First-principles data

Compound & Symmetry & Case & Functional & Remark & Result \\
\hline
cubic Hf$_{3}$ScC$_{4}$(100) surface & Pm-3m, No. 221 & - & DFT-r2SCAN & on the ScHfC2 side of (100), N next to Hf, H to C and Hf & ΔE‡_diss(NH$_{3}$*, r²SCAN) 0.73 eV; DFT-r2SCAN transition-state energy for bond cleavage in NH$_{3}$ -0.16 eV \\
tetragonal In$_{2}$CuPS$_{2}$ & I-4m2, No. 119 & neutral vacant copper site, Cu-rich & DFT-r2SCAN & - & formation enthalpy 0.6 eV \\
Zr2Ge2PS & P4/nmm & - & DFT-r2SCAN & - & volume per atom 18 Å³/atom \\
orthorhombic Bi$_{2}$Ba$_{5}$Te$_{2}$ & Cmcm, No. 63 & - & r2SCAN+rVV10 & - & net magnetic moment μ 0.0 μB per atom \\
triclinic ordered ZnBe$_{4}$Se$_{3.5}$S$_{1.5}$ & P1, No. 1 & - & r2SCAN+rVV10 & - & bulk elastic modulus 83 GPa \\
monoclinic VO$_{10}$N$_{3}$(100) surface & P2$_{1}$/c, No. 14 & - & r2SCAN+rVV10 & - & IP 8.9 eV \\
cubic Ti$_{4}$P$_{3}$ & I-43d, No. 220 & helium interstitial & DFT-r2SCAN & - & binding energy E$_{b}$ of one inserted He atom -3.43 eV; relaxation volume Ω$_{rel}$ of an interstitial helium atom 8.7 Å³; difference in total cell magnetic moment (with minus without one interstitial He atom) 0.00 μ_B \\
monoclinic Hf$_{6}$Y$_{5}$La$_{2}$N$_{15}$ & Cm, No. 8 & - & DFT-r2SCAN & - & bulk elastic modulus 183 GPa \\